Computed values

trigonal RuRh₃Co₂ (11-20) (space group No. 156), 5.3 Å film by r²SCAN => E_vac − E_F 4.55 eV
cubic Co₂GaGe (110) (space group No. 225), 4.0 Å film by HSE12s (remark: doubtful: the cells may be in different spin or electronic states, so their differences needn't come from the stated change) => E_vac − E_F 4.34 eV
hexagonal Ti₃Pd₃Ge₂Si (10-10) (space group No. 189), 17.0 Å film by r²SCAN => E_vac − E_F 3.70 eV
Pt2Au3 (space group R-3m), (10-11) surface, 7.3 Å film by PBEsol => E_vac − E_F 5.56 eV
rhombohedral ordered In₀.₇₅Al₀.₂₅N (11-20) (space group No. 166), 8.0 Å film by r²SCAN+rVV10 => E_vac − E_F 4.55 eV
tetragonal RuIr₃ (110) (space group No. 123), 3.8 Å film by r²SCAN => E_vac − E_F 5.56 eV
NbPt6Ni2, (100) film, about 11 Å thick (on the ordered crystal's own axes), with Pd for the outermost Pt by optB88-vdW => E_vac − E_F 4.91 eV
Ni₂AgSn, film, in (100) orientation,, about 9 Å thick ({0001} on the underlying hexagonal axes), with Bi for the outermost Sn by r²SCAN => E_vac − E_F 4.26 eV
ZrS2, P substituting for S in a sheet, 1 in 24 by r²SCAN+rVV10 (remark: doubtful) => E_vac − E_F 6.70 eV
HfZrS2Te2 (space group C2/m), sheet, 3 layers by rVV10 => E_vac − E_F 5.14 eV
tetragonal BaMg (110) (space group No. 123), 12.2 Å film by rMS-RPBEl => E_vac − E_F 2.26 eV
rhombohedral YSc₂N (11-20) (space group No. 166), 6.5 Å film by r²SCAN => E_vac − E_F 3.11 eV